Computed values

amorphous HfO2 with 6.7 OH per nm², surface Hf atom (bonded to 6 O, and to F of the adsorbate; 3.1 Å below the adsorbate-free surface's top heavy atom) beside reacted CF2 (turned into CHF2 (with H from the slab, on Hf and O)), coverage 0.84 per nm² / r2SCAN ΔSCF on r2SCAN+rVV10 geometries (remark: its lab check passed, but had no case like this; one small patch, and a learned potential made the glass; other products may be lower; less sure for a transition metal in a compound) / Hf 4f7/2 core-level shift with respect to the substrate line: 0.62 eV / Hf 4f7/2 initial-state shift vs. the substrate line: 0.49 eV / relaxation contribution to the Hf 4f7/2 chemical shift with respect to the substrate peak: 0.13 eV
amorphous indium zinc oxide with an atomic In:Zn ratio of 1:5, O atom (neighbours Zn at 1.91 Å (which has 2 O), Zn at 2.00 Å (4 O), Zn at 2.09 Å (4 O), In at 2.24 Å (6 O); 2.84 Å from the defect) at an O vacancy (charge 0; the missing O was bonded to 1 In and 3 Zn; nearest metals Zn at 1.3 Å, Zn at 1.5 Å, Zn at 2.1 Å, In at 2.6 Å and In at 3.4 Å), 1 eV broadening, energy scale calibrated to ZnO's measured peak / LAK with a full core hole on r2SCAN geometries (remark: not checked against measurements; a learned potential made the glass; includes a lasting rearrangement of the glass) / σ_peak (O K-edge absorption, 1st of 4 peaks): 1.17 Mb / absolute height of the 2nd of 4 peaks in the oxygen K-edge absorption spectrum: 0.80 Mb / O K-edge absorption cross section at the 3rd of 4 peaks: 0.49 Mb / oxygen K-edge X-ray absorption cross section at peak 4 of 4: 0.41 Mb
the reaction Rh(cod)(Cp)* → Rh(cyclo[CH2CH2CHCHCH2CHCHCH])(Cp)* + H* on Rh(111) precovered with 7.6 CO per nm², 1.57 nm² cell, cod: 1,5-cyclooctadiene / harmonic transition-state theory on optB88-vdW//rev-vdW-DF2 (remark: the same calculation in rev-vdW-DF2 missed its lab check on clean surfaces' barriers; the barrier may be too high, as the path starts above the reactants' lowest state; may be too fast, as any rise to the separated fragments isn't counted) / log10(k1/s⁻¹), forward step, T = 200 °C: 4.6 / log10(k1/s⁻¹), forward step, T = 300 °C: 6.2 / log10(k1/s⁻¹), forward step, T = 400 °C: 7.3
bare Co(0001), etch step CF4(g) → CF3 (near the surface, with no covalent bond to it) + F (on 3 Co) (CF4 breaking its C-F bond), 0.84 nm² cell / transition-state theory on r2SCAN+rVV10 (remark: not checked against measurements) / log10 r (r in s⁻¹ per free site) from the gas phase at 1 Torr, 25 °C: -18.8 / log10 r (r in s⁻¹ per free site) from the gas phase at 1 Torr, 250 °C: -9.1 / log10 r (r in s⁻¹ per free site) from the gas phase at 1 Torr, 600 °C: -3.7 / common logarithm of the elementary-step rate constant in s⁻¹ at 25 °C, referenced to the adsorbed state: -12.1 / common logarithm of the elementary-step rate constant in s⁻¹ at 250 °C, referenced to the adsorbed state: -1.3
reaction Si2Cl6* → 2 SiCl3* on Co/Si-terminated CoSi(100) precovered with 1.9 (Cp) per nm², 1.56 nm² cell / r2SCAN+rVV10//rev-vdW-DF2 (remark: the same calculation in rev-vdW-DF2 missed its lab check on clean surfaces' barriers; the barrier may be far too high, as the path may not begin at the reactant's lowest pose; the slab's lower magnetic state isn't used; the clean surface's value is doubtful; the clean surface's cell may differ in width) / ΔETS relative to the clean surface (gas-phase reference for both): 1.04 eV
decomposition of adsorbed Ni(cyclo[CCHCHCHCH]) to an adsorbed nickel atom and adsorbed cyclo[CCHCHCHCH] on the aluminum-terminated (100) surface of NiAl / optB88-vdW//rev-vdW-DF2 (remark: the same calculation in rev-vdW-DF2 missed its lab check; the saddle has no imaginary mode on a rigid slab) / transition-state energy relative to the adsorbed reactant: 0.41 eV
In-Ga-Zn oxide (amorphous, 1:4:1 metal atomic ratio), Ga atom (bonded to 6 O; 3.67 Å from the defect) at interstitial H (charge -1; as a hydroxyl; nearest metals Ga at 2.4 Å, In at 2.7 Å, Ga at 3.0 Å, Ga at 3.3 Å and Ga at 3.4 Å) / HSE06 on r2SCAN geometries (remark: such values missed their lab check; a learned potential made the glass; metals trap two of the electrons, and in HSE06 such forms are almost never as stable as charge +1; includes a lasting rearrangement of the glass) / nuclear quadrupole coupling constant C_Q of ⁷¹Ga: 18.3 MHz
the reaction H2* → 2 H* on Si-terminated Mo3Si(110) precovered with 17.7 H per nm², 1.35 nm² cell / harmonic transition-state theory on RPBE//rev-vdW-DF2 (remark: an adsorbed state may be short-lived; the layer rearranges into a higher form than its reference, and a lower one may exist; the search may have missed a lower arrangement of the layer) / log10(k1/s⁻¹), forward step, T = 200 °C: 7.7 / log10(k1/s⁻¹), forward step, T = 300 °C: 8.6 / log10(k1/s⁻¹), forward step, T = 400 °C: 9.2
Nb ad-cluster of 4 atoms on Cu(100), unreacted with the surface / RPBE (remark: the same calculation in r2SCAN+rVV10 missed its lab check) / relative energy of the upright or heaped isomer with respect to the flat-lying isomer: 1.49 eV
α-cristobalite SiO2(101) with 4.9 single silanols per nm², band of the Si-O stretch of OH bonded to Si (mixed with the bend of OH bonded to Si; motion of the slab's own bonds; the lower in wavenumber of 2 such; 2 modes per cell) at the reacting site before the step O-SiMe3* + SiH2(NEt2)2 → O-SiH2(NEt2)* + SiMe3(NEt2) (earlier: SiMe3(NMe2) binds at O-H and loses NMe2 as HNMe2), 1.6 nm² cell / r2SCAN+rVV10 / average bond length for the stretching mode: 1.631 angstrom / longitudinal interatomic force constant (Cartesian IFC) of the bond: 26.1 eV/Å² / proportion of the band due to the named motion: 55 %
(101̄0)-oriented β-Si₃N₄ with 4.5 NH₂ and 4.5 NH surface species per nm², band of the rock of NH2 bonded to Si (the lower in wavenumber of 2 such; 2 modes per cell) at the reacting site after the step N-H* + HfCl4 → N-HfCl3* + HCl, 1.3 nm² cell / rev-vdW-DF2 (remark: such values missed their lab check in r2SCAN+rVV10; the product may have lower forms; less sure, as it couples to atoms that were held) / intensity-weighted mean harmonic frequency: 853 cm-1
BH₂ on ruthenium(0001) with a Me-amd precoverage of 3.1 per nm², 1.59 nm² cell, Me-amd: N,N'-dimethylacetamidinate / r2SCAN+rVV10//rev-vdW-DF2 (remark: the same calculation in rev-vdW-DF2 missed its lab check on clean surfaces) / ΔE_form (ref. BH₃(g) and H₂(g)): -2.21 eV
Ge dangling bond backed by Si_2Ge, with added F, in the interface region of SiO₂ on a strain-relaxed Si₀.₅Ge₀.₅(001) substrate, 0.9 Å into the Si0.5Ge0.5 from interface 1 / r2SCAN (remark: one site in one model; shallow levels aren't counted; a lower structure may be missing) / charge state stable throughout the band gap of Si₀.₅Ge₀.₅: 0.00 e
B substituting for the Si atom at a dangling-bond site (three Si back bonds) near the Si₂N₂O/Si(001) interface, 1.0 Å into the Si from interface 2 / HSE06 (remark: one site in one model; this method missed its lab check) / isotropic hyperfine coupling constant A_iso of the 11B nucleus with the most spin density, charge state -1: 58.9 MHz
hydroxylated wurtzite ZnO(0001), with 5.6 bridging OH per nm², surface O atom (bonded to H and Zn, and to O of the adsorbate; donating an H bond to O; 0.5 Å above the adsorbate-free surface's top heavy atom) beside adsorbed atomic O, coverage 0.92 per nm² / r2SCAN ΔSCF on r2SCAN+rVV10 geometries (remark: the slab has an unscreened polarization field; the slab's own field lowers the top's lines by roughly 0.2 eV against the substrate's; a bond of the surface opens) / O 1s initial-state shift vs. the substrate line: 1.66 eV
clean GaAs(110) surface after uptake of 4.4 O atoms/nm², removal of one surface atom as AsO(g), 1.35 nm² cell / r2SCAN+rVV10 (remark: not checked against measurements; a rebuilt layer, which a real surface needn't reach; an upper bound) / energy of removal at the most favourable site found, using surface ligands where any are needed: 4.30 eV
iridium (Fm3̄m), Mo impurity on the (111) surface, unreconstructed, with the B step (close-packed, with a triangular microfacet), on the vicinal (332) surface with terraces 12.5 Å wide, one Mo per 8.1 Å of step, relative to Mo in place of a top-layer Ir atom in the terrace's middle / RPBE on rescaled PBEsol geometries (remark: not checked against measurements) / relative energy of the solute on a step-edge Ir lattice site: -0.03 eV / site energy of the solute embedded in the lower terrace in place of a top-layer iridium atom at the step foot: -0.35 eV / relative energy of the step-bound adatom configuration (additional Ir atom taken at the bulk energy per atom): 0.85 eV / site energy as a terrace adatom (extra Ir atom referenced to the bulk): 1.55 eV
amorphous gallium zinc oxide with an atomic Ga:Zn ratio of 2:1, O atom (bonded to 2 Ga and 1 Zn; 2.60 Å from the defect) at interstitial H (charge -1; as H on metal; nearest metals Ga at 1.6 Å, Zn at 2.1 Å, Zn at 2.8 Å, Ga at 2.9 Å and Zn at 3.5 Å) / LAK on r2SCAN geometries (remark: such values missed their lab check; a learned potential made the glass; usually not the lowest form at this charge; includes a lasting rearrangement of the glass) / nuclear quadrupole coupling constant C_Q of ¹⁷O: 4.05 MHz
V_N–2H complex near the Al₂O₃/GaN(0001) interface, 1.5 Å into the GaN from interface 1, the Ga face, (0001), of GaN against Al2O3 / TASK (remark: one site in one model; the same calculation in HSE06 missed its lab check) / energy of the +1/-1 transition level relative to the valence-band edge of GaN: 2.44 eV
monoclinic zirconia (P2₁/c), Nb_Zr–C_O center, charge 0, spin 1/2, on the O site with 4 Zr at a mean 2.21 Å, about C1 symmetry, nucleus: O with 1 Nb at 2.03 Å and 2 Zr at 2.10 to 2.16 Å, 2.74 Å from the atom with the most spin / r2SCAN on HSE06 geometries (remark: this charge is never the stable one) / oxygen-17 quadrupole coupling constant (QCC): -1.51 MHz / net spin within the atom's Voronoi cell: 0.017 electrons
HZO (Pc), Y_Zr–Ga_Hf center, polar orthorhombic phase, Hf and Zr in alternate (001) planes, charge -1, spin 1/2, about C1 symmetry, nucleus: Zr with 7 O at 2.00 to 2.30 Å, 3.15 Å from the atom with the most spin / PBEsol on HSE06 geometries (remark: this charge is never the stable one; the isotropic part is numerically unsure by about 3 MHz; the isotropic part lacks core polarization) / isotropic ⁹¹Zr HFCC: 2.07 MHz
HCN_ads → CH_ads + N_ads on aluminum-terminated Ni₂Al₃(101̄1) / r2SCAN+rVV10//rev-vdW-DF2 (remark: the same calculation in rev-vdW-DF2 missed its lab check) / transition-state energy relative to the adsorbed reactant: 1.40 eV / apparent activation barrier, referenced to the gas-phase reactant: -1.26 eV
amorphous gallium zinc oxide with an atomic Ga:Zn ratio of 1:1, O atom (bonded to 2 Ga and 1 Zn; 1.81 Å from the defect) at an O vacancy holding two H (charge +2; as one H on metal and a hydroxyl; the missing O was bonded to 2 Ga and 1 Zn; nearest metals Ga at 1.8 Å, Zn at 2.2 Å, Ga at 2.9 Å, Zn at 3.1 Å and Ga at 3.2 Å) / r2SCAN (remark: not checked against measurements; a learned potential made the glass; without the cell's charged background, about 0.2 eV higher per unit of positive charge; with the core hole its sign may differ) / initial-state O 1s core-level binding energy shift relative to the O average in the defect-free film: 0.96 eV / change in the atom's initial-state O 1s binding energy on introducing the defect: 0.41 eV
reactant complex of the gas-phase protolysis Hf(N(CH3)2)4 + CH3CH(CH3)OH → Hf(CH3CH(CH3)O)(N(CH3)2)3 + HN(CH3)2, singlet / r2SCAN-D4//ωB97X-D3(BJ) (remark: not checked against measurements) / H(298 K) − ΣH(free reactants, 298 K): -49.5 kJ mol⁻¹
the reaction cyclo[CH(SiI2)CHCHCHCH]* → cyclo[CH(SiI)CHCHCHCH]* + I* on Si-terminated Mo5Si3(110) / RPBE//rev-vdW-DF2 (remark: only an estimate, as no saddle converged) / transition-state energy relative to the adsorbed reactant: 0.12 eV
amorphous indium gallium oxide with an atomic In:Ga ratio of 1:2, Ga atom (bonded to 4 O; 3.16 Å from the defect) at an O vacancy (charge +2; the missing O was bonded to 1 In and 3 Ga; nearest metals Ga at 1.8 Å, Ga at 2.3 Å, In at 2.8 Å, Ga at 3.2 Å and Ga at 3.5 Å) / r2SCAN (remark: not checked against measurements; a learned potential made the glass; without the cell's charged background, about 0.2 eV higher per unit of positive charge; with the core hole its sign may differ) / initial-state Ga 1s core-level binding energy shift relative to the Ga average in the defect-free film: 0.17 eV / change in the atom's initial-state Ga 1s binding energy on introducing the defect: -0.08 eV
silicon carbide (F4̄3m), magnesium on the silicon sublattice at the Si-core Lomer dislocation, Burgers vector 1/2⟨110⟩, line along ⟨110⟩, glide plane (001), core structure: 5/7 ring, one defect per 12.3 Å of line / HSE06 on r2SCAN geometries (remark: not checked against measurements; the crystal between the cell's cores is strongly sheared) / bulk defect level (-1/-2) above Ev: 1.29 eV
wurtzite ZnO with 8.33% Cd on the cation sublattice, (0001) film at 0% biaxial strain, one quasi-random Zn44Cd4O48 cell, lowest unconstrained path found for polarization reversal in 48 formula units / PBEsol (remark: not checked against measurements) / ferroelectric switching barrier: 57.2 meV per formula unit
(111) face of bare platinum, ordered monolayer of the carboxylic acid C8H8O2 (R-COOH → RCOO* + ½ H2, R = benzyl), 3.75 molecules per nm², 1 per cell / BEEF-vdW on rev-vdW-DF2 geometries (remark: not checked against measurements) / grafting energy per molecule from the vapour onto the ungrafted surface (favourable when negative): -0.30 eV / surface work function prior to functionalisation: 5.92 eV
gaseous Cr(C15H39N4Si3) (C15H39N4Si3 has SMILES C[Si](C)(C)[N-]CCN(CC[N-][Si](C)(C)C)CC[N-][Si](C)(C)C), from the crystal with space group P21/c, 4 formula units per primitive cell / r2SCAN on an unrelaxed geometry taken from a crystal / energy of the S = 1/2 state relative to the S = 3/2 state: 56 kJ mol⁻¹ / energy of the S = 5/2 state relative to the S = 3/2 state: 271 kJ mol⁻¹
AlN(10-10), with one OH on each top Al and one H on each top N, W atom (in F6W; bonded to 6 F, and to O of the surface) of reacted WF6 (turned into F6OW (with O from the slab, on Al)), coverage 1.08 per nm² / r2SCAN ΔSCF on r2SCAN+rVV10 geometries (remark: not checked against measurements; the surface is metastable, as it has a lower form; other products may be lower; less sure for a transition metal in a compound) / W 4f7/2 initial-state shift vs. W bound to 6 F in WF₆(g): -2.13 eV
unsupported (101) nanosheet comprising 6 cationic layers of t-ZrO₂ (P42/nmc), indexed on a 3.6 × 3.6 × 5.2 Å cell, 1×2 cell, bare, doped with 2 La for Zr and 1 O vacancy per 91 Å² cell, dopants in the middle layers / r2SCAN on r2SCAN+rVV10 geometries (remark: not checked against measurements; the doped film is only metastable) / energy to incorporate lanthanum from hexagonal La₂O₃ while expelling monoclinic ZrO₂: 0.333 eV per La / absolute change on doping in the vacuum-level difference between the two faces: 0.11 eV